Simulation summary

crystalline HfNb on top of a-HfSiO4, with 4.5 interfacial O atoms per nm² | r²SCAN with HSE06 band edges (remark: a learned potential made the glass; doubtful) | barrier height Φ_Bp 4.879 eV
crystalline Zr3TiN4 on top of a-Al2O3, with 4.5 interfacial O atoms per nm² | r²SCAN with HSE06 band edges (remark: a learned potential made the glass; doubtful) | barrier height Φ_Bp 3.474 eV
crystalline Tc3Nb on top of a-HfSiO4 | r²SCAN with HSE06 band edges (remark: a learned potential made the glass; doubtful) | barrier height Φ_Bp 4.091 eV
amorphous Ti0.9Zn0.1O1.9 on GaN | r²SCAN with hybrid band edges (remark: a learned potential made the glass) | VBO (hole barrier) 0.75 eV
Pt3Ru on top of a-Al2O3 | r²SCAN with HSE06 band edges (remark: a learned potential made the glass; doubtful) | barrier height Φ_Bp 3.077 eV
crystalline Nb3WC4 on top of a-HfSiO4, with 2 interfacial O atoms per nm² | r²SCAN with HSE06 band edges (remark: a learned potential made the glass; doubtful) | barrier height Φ_Bp 3.443 eV
crystalline WAlN2 on amorphous HfSiO4 with 4.5 O/nm² between them | r²SCAN with HSE06 band edges (remark: a learned potential made the glass; doubtful) | barrier height Φ_Bp 4.044 eV
a-Lu0.6Sc0.4O1.5 deposited on 4H-SiC | r²SCAN with hybrid band edges (remark: a learned potential made the glass) | VBO (hole barrier) 2.254 eV